{"formula": "aqueous [Al(C₆H₈N₃O₂)(H₂O)₃]²⁺ ion", "case": "octahedral, singlet, ligand bound by 1 amine N, 1 carboxyl O and 1 ring N, protonated at ring N; ligand, in any protonation state: L-histidinate", "xc": "B3LYP-D4/C-PCM with 12 explicit outer waters", "mean bond length from Al to the ligand's carboxyl O [Å]": 1.874, "mean bond length from Al to the ligand's ring N [Å]": 1.996, "mean bond length from Al to the ligand's amine N [Å]": 2.031, "mean bond length from Al to water [Å]": 1.916, "number of hydrogen bonds donated to the outer waters": 8, "number of hydrogen bonds accepted from the outer waters": 2}
{"formula": "[Al(C₄H₅NO₄)(H₂O)₃]+ in aqueous media", "case": "octahedral, singlet, ligand bound by 1 amine N and 2 carboxyl O; ligand, in any protonation state: L-aspartate", "xc": "B3LYP-D4/C-PCM with 12 explicit outer waters", "mean bond length from Al to the ligand's carboxyl O [Å]": 1.893, "mean bond length from Al to the ligand's amine N [Å]": 2.016, "mean bond length from Al to water [Å]": 1.910, "number of hydrogen bonds donated to the outer waters": 8, "number of hydrogen bonds accepted from the outer waters": 4}
{"formula": "[Al(C₂O₄)(H₂O)₄]+ in aqueous media", "case": "octahedral, singlet, ligand bound by 2 carboxyl O; ligand, in any protonation state: oxalate", "xc": "B3LYP-D4/C-PCM with 12 explicit outer waters", "mean bond length from Al to the ligand's carboxyl O [Å]": 1.901, "mean bond length from Al to water [Å]": 1.906, "number of hydrogen bonds donated to the outer waters": 8, "number of hydrogen bonds accepted from the outer waters": 3}
{"formula": "aqueous [Al(C₆H₁₃NO₄)(OH)(H₂O)₄]²⁺ ion", "case": "octahedral, singlet, ligand bound by 1 carboxyl O, protonated at alcohol O ×2 and amine N; ligand, in any protonation state: bicinate", "xc": "B3LYP-D4/C-PCM with 12 explicit outer waters", "mean bond length from Al to the ligand's carboxyl O [Å]": 1.929, "mean bond length from Al to hydroxide [Å]": 1.823, "mean bond length from Al to water [Å]": 1.930, "number of hydrogen bonds donated to the outer waters": 8, "number of hydrogen bonds accepted from the outer waters": 4}
{"formula": "aqueous [Al(C₂H₃O₃)(H₂O)₄]²⁺ ion", "case": "octahedral, singlet, ligand bound by 1 alcohol OH and 1 carboxyl O, protonated at coordinated alcohol O; ligand, in any protonation state: glycolate", "xc": "B3LYP-D4/C-PCM with 12 explicit outer waters", "mean bond length from Al to the ligand's carboxyl O [Å]": 1.870, "mean bond length from Al to the ligand's alcohol OH [Å]": 1.920, "mean bond length from Al to water [Å]": 1.912, "number of hydrogen bonds donated to the outer waters": 9, "number of hydrogen bonds accepted from the outer waters": 2}